DFT results

We ran hybrid DFT (HSE06) on an F-decorated O vacancy near the SiO<sub>2</sub>/Si(001) interface in model 3 (0.3 Å deep in Si, measured from interface 1) (remark: one site in one model) and found that its total spin moment in charge state 0 is 1 μB, its F–Si bond length, the shortest bond of the F atom, in charge state 0 is 1.607 Å, its IAO charge of the F atom, charge state 0 is -0.53 e and its max. Hirshfeld spin per atom (Si, q = 0) is 0.48 μB.

When the ligand redistribution SnCl<sub>4</sub>(g) + BBr<sub>3</sub>(g) → SnBrCl<sub>3</sub>(g) + BBr<sub>2</sub>Cl(g) is calculated with PBE0-D3(BJ)//ωB97X-D3(BJ) (remark: not checked against measurements; part of the path wasn't followed, so the barrier may be higher), the enthalpy of the singlet transition state relative to the separated reactants at 298 K is 36.3 kJ/mol.

We ran r²SCAN with HSE06 band edges on a rhenium dopant on an indium site (Re<sub>In</sub>) in InAl<sub>3</sub>P<sub>4</sub> (P-43m, cubic) (atomically ordered alloy) (remark: spin-orbit coupling matters here, and is left out; less sure for a partly filled d or f shell; the host's gap may be too narrow) and found that its (+1/+2) defect level above the top of the valence band is 0.43 eV, its (+1/+2) defect level below the bottom of the conduction band is 1.98 eV, its (0/+1) defect level above the top of the valence band is 0.96 eV, its (0/+1) defect level below the bottom of the conduction band is 1.45 eV, its (-1/0) defect level above the top of the valence band is 2.20 eV and its (-1/0) defect level below the bottom of the conduction band is 0.20 eV.

We ran RPBE on a perfect crystal of bcc W (pulled normal to (112) at 0 K with the lateral lattice held and no shear, in its smallest cell, which allows no slip) (remark: not checked against measurements) and found that its theoretical tensile strength (peak normal stress) is 46.7 GPa.

When an O atom (bonded to 3 In; 3.16 Å from the defect) at interstitial H (charge -1; as a hydroxyl; nearest metals In at 2.6 Å, In at 2.6 Å, In at 2.6 Å, Ga at 2.7 Å and Zn at 2.9 Å) in non-crystalline In–Ga–Zn oxide with [In]:[Ga]:[Zn] = 5:1:6 is calculated with HSE06 on r²SCAN geometries (remark: such values missed their lab check; a learned potential made the glass; it may ionize in a larger cell; metals trap two of the electrons, and in HSE06 such forms are almost never as stable as charge +1; includes a lasting rearrangement of the glass), the ¹⁷O quadrupolar coupling constant C_Q is 5.97 MHz.

When the reaction O-H* + WF6 → O-WF5* + HF (first ligand exchange) on β-phase Si<sub>3</sub>N<sub>4</sub>(0001) at coverages of 6.0 OH nm⁻² and 6.0 NH nm⁻² (slab area 1.50 nm² per cell) is calculated with r²SCAN+rVV10 (remark: not checked against measurements; includes a rearrangement of the surface; other bonds change too), the adsorption energy E<sub>ads</sub> of the reactant (negative = exothermic) is -0.69 eV.

We ran DD-r²SCAN on a sulfur dopant on an oxygen site (S<sub>O</sub>) in monoclinic gallium oxide (at the O site with 3 Ga neighbors (average distance 1.91 Å), spin moment 1 μB in the +1 charge state and 0 μB in the 0 charge state) (remark: one charge is never the lowest (negative U); such barriers missed their lab check, and real ones can be far lower) and found that its classical barrier to electron trapping by the defect in charge state +1, from configuration-coordinate curves is 1.66 eV and its electron capture barrier from Marcus theory (initial charge state +1) is 1.81 eV.

We ran harmonic transition-state theory on rev-vdW-DF2 on the Al(CH<sub>3</sub>)<sub>2</sub>–H bond-breaking step AlH(CH<sub>3</sub>)<sub>2</sub>* → Al(CH<sub>3</sub>)<sub>2</sub>* + H* on Al-terminated Al<sub>3</sub>Ti(110) with 3.6 N(CH<sub>3</sub>)<sub>2</sub> nm⁻² preadsorbed (cell cross-section 1.4 nm^2) (remark: this method missed its lab check on clean surfaces' barriers; the layer rearranges into a higher form than its reference, and a lower one may exist; an adsorbed state may be short-lived; it may split as it lands; only an estimate, as no saddle converged) and found that its log10 of the forward rate coefficient in s⁻¹ at 200 °C is 12.2, its log10 of the forward rate coefficient in s⁻¹ at 300 °C is 12.2 and its log10 of the forward rate coefficient in s⁻¹ at 400 °C is 12.2.